hydroxylated α-cristobalite SiO<sub>2</sub>(101) (single silanols, 4.9 OH/nm²), band of the antisymmetric Si-Cl stretch of Cl bonded to Si (mixed with the skeletal bend at Si bonded to C, two Cl and O; one mode per cell) at the reacting site after the step O-H* + Si(nPr)Cl3 → O-Si(nPr)Cl2* + HCl, 1.6 nm² supercell
functional: DFT (PBEsol)
remark: not checked against measurements; the product may have lower forms; rough, from few k-points
IR intensity per cell summed over both in-plane directions: 200 km/mol